Computed values

- Bi<sub>2</sub>Cu<sub>4</sub>O<sub>5</sub> (space group Pnna): r2SCAN meta-GGA high-frequency dielectric constant ε<sub>∞</sub> (r2SCAN) 7.63
- Ge<sub>4</sub>P<sub>6</sub>Ra<sub>3</sub> (space group P2<sub>1</sub>/m): r2SCAN meta-GGA high-frequency dielectric constant ε<sub>∞</sub> (r2SCAN) 9.22
- ZnIn2SnP4 (space group I-42m): r2SCAN meta-GGA high-frequency dielectric constant ε<sub>∞</sub> (r2SCAN) 10.07
- chalcopyrite AgGaSe<sub>2</sub>: r2SCAN meta-GGA high-frequency dielectric constant ε<sub>∞</sub> (r2SCAN) 7.75; vs lab value: electronic permittivity = 6.8 (chalcopyrite)